Within HSE06 on r2SCAN geometries, an O atom (bonded to 2 Ga and 2 Zn; 3.09 Å from the defect) at an O vacancy holding one H (charge -1; as H on metal; the missing O was bonded to 2 In and 2 Zn; nearest metals Zn at 1.7 Å, Zn at 1.9 Å, In at 2.7 Å, In at 2.7 Å and Ga at 3.2 Å) in amorphous phase of InGaZnO4 (270 K/ps quench) (remark: such values missed their lab check; a learned potential made the glass; metals trap two of the electrons, and in HSE06 such forms are almost never as stable as charge +1; includes a lasting rearrangement of the glass) is found to have a ¹⁷O C_Q of -2.64 MHz.